| compound | symmetry | case | method | average volume per atom [Å³ per atom] |
|---|---|---|---|---|
| Be2SSe | P-4m2, No. 115 | at 4.5 GPa | DFT-HSE06 | 14.9 |
| HfRuCuSi2 | I-4m2, No. 119 | - | DFT-HSE06 | 14.5 |